Calculated properties

## C12H14N4O6Zn [P-1], pressure: 0.5 GPa
HSE06+D3(BJ) results
calculated smallest direct gap: 4.151 eV

## LaClAt2 [R3m], +3% biaxial strain in (0001), no Poisson relaxation
N12-SX results
mean electron effective mass: 0.81 electron masses

## TaW3Pt2 [Cmmm]
HSE06 results
density of states within about 0.2 eV of the Fermi level: 0.412 states/eV per atom

## TaIr [Pnma], on the lattice of TaCo
BEEF-vdW results
density of states within about 0.2 eV of the Fermi level: 0.482 states/eV per atom

## Mg2Cu2PAs [P-6m2]
PBEsol results
volume: 16.1 Å³ per atom

## TiPtS4 [P-3m1], with the lattice vectors of SnPtS4
rev-vdW-DF2 results
remark: doubtful: the gap is so narrow that the bands may be crossed or inverted
calculated smallest direct gap: 0.119 eV

## VCo3 [P63/mmc], -3% biaxial strain in the (10-10) plane, other dimensions held
HSE06 results
calculated band gap: 0.00 eV

## Ba2SrCaP2O [Cmcm]
AM05 results
formation energy: -1.74 eV per atom

## Fe2CoPtNi2 [P4mm]
PBEsol+DMFT results
largest lasting moment of a d shell in the paramagnet: 2.337 μB
largest instantaneous moment of a d shell: 2.651 μB

## 4H-SiC
HSE06 results
calculated smallest direct gap: 4.413 eV
hole mass (harmonic mean over directions): 0.583 m_e
expt.: hole mass = 1 m_e (4H, density-of-states); SiC (3C, F-43m): smallest direct gap = 5.8 eV (X5v-X1c critical point transition, assigned with band calculation, reflectivity)

## La6SnPb2 [Amm2], with the lattice vectors of La6GePb2
PBEsol results
density of states within about 0.2 eV of the Fermi level: 0.987 states/eV per atom

## Fr2KInCl6 [Fm-3m]
TPSSh results
calculated smallest direct gap: 4.760 eV
median energy of the optical transitions: 10.99 eV

## MnSeO4 [Cmcm], -2.25% biaxial strain in the (001) plane
PBEsol results
largest spin moment on one atom: 4.433 μB
energy relative to the unstrained cell: 5.660 meV/atom
mean in-plane stress, positive in tension: -2.861 GPa
expt.: unstrained MnSeO4 (α, NiSO4 type, Cmcm): ordered moment = 4.76 μB (for Mn, 5 K, neutron diffraction)

## NbVMo4 [P2_1/m], +2.4% biaxial strain in (001), no Poisson relaxation
HSE06 results
calculated band gap: 0.00 eV

## PbLaZnNbO6 [R3]
HSE06 results
calculated band gap: 4.32 eV

## YRh2P2 [P4/nmm]
r2SCAN results
formation energy: -1.19 eV per atom

## Y2Co5P2 [P4/mmm], +3% (001) biaxial strain
PBEsol results
lattice constant a: 3.951 Å
lattice constant c: 8.056 Å
density: 7.059 g/cm³
mean distance to the nearest neighbour: 2.364 Å
shortest distance from P to its first shell of neighbours: 2.153 Å
longest distance from P to its first shell of neighbours: 2.153 Å

## Sn2ZnO2Cl2 [C2/m]
r2SCAN+rVV10 results
formation energy: -1.45 eV per atom

## Ge3Se2S [Amm2], +0.8% biaxial strain in the (001) plane
rev-vdW-DF2 results
volume: 23.4 Å³ per atom

## HfAsO4F [C2/m]
r2SCAN results
volume: 12.7 Å³ per atom

## Bi8TeSe3P2 [Pm]
r2SCAN+D3(BJ) results
formation energy: -0.09 eV per atom

## GeTiO3 [P4mm]
SCAN results
hole mass (harmonic mean over directions): 0.649 m_e

## IrNiSi [P4/nmm], pressure: 1.5 GPa
r2SCAN results
density of states within about 0.2 eV of the Fermi level: 0.762 states/eV per atom

## AgH4WNS4 [I-4]
mBJ results
onset of strong absorption (10 per μm): 2.351 eV
reflectance at 589 nm: 22.80 %
refractive index at 589 nm: 2.828
extinction coefficient at 589 nm: 0.006
refractive index at 193 nm: 1.811
extinction coefficient at 193 nm: 1.136

## ZrMo3Se6Te2 [P3m1]
HSE06 results
density of states within about 0.4 eV of the Fermi level: 0.270 states/eV per atom

## Co2Pd2Cu3 [Imm2]
HSEsol results
calculated band gap: 0.00 eV

## CsK3S2 [P-4m2], on the lattice of CsRb3S2
PBEsol results
elastic constant C13: 4.74 GPa
elastic constant C33: 26.28 GPa
elastic constant C44: 3.22 GPa
Poisson's ratio (Hill average): 0.292
longitudinal speed of sound in a polycrystal: 2.974 km/s
transverse speed of sound in a polycrystal: 1.612 km/s

## Ag3VS3Te [R3m]
PBEsol results
density: 4.774 g/cm³
mean distance to the nearest neighbour: 2.356 Å
lattice constant a: 8.655 Å
lattice constant c: 9.626 Å
mean distance from the Ag site to its 6 nearest neighbours: 2.665 Å

## Li8Sn [I4/mmm]
HSE06 results
volume: 19.2 Å³ per atom

## Hf3TiRh4As4 [Pm]
r2SCAN results
mean distance from the As site to its 9 nearest neighbours: 2.646 Å

## Ta2IrO6 [P-3m1], with the lattice vectors of Ru2IrO6
rMS-RPBEl results
density of states within about 0.2 eV of the Fermi level: 0.571 states/eV per atom

## MoP2 [C2/m], +1.2% uniaxial strain along [001]
r2SCAN results
longest distance from Mo to its first shell of neighbours: 3.161 Å
mean transverse strain: -0.314 %